r2SCAN gives YCo12B6 (space group R-3m) a mean Bader basin volume (Y) of 14.4 Å³, a mean Bader basin volume (Co) of 10.3 Å³ and a mean Bader basin volume (B) of 7.8 Å³. r2SCAN predicts that TiGeSe (space group P4/nmm) has a mean Bader basin volume (Ti) of 10.2 Å³, a mean Bader basin volume (Ge) of 17.9 Å³ and a mean Bader basin volume (Se) of 23.1 Å³.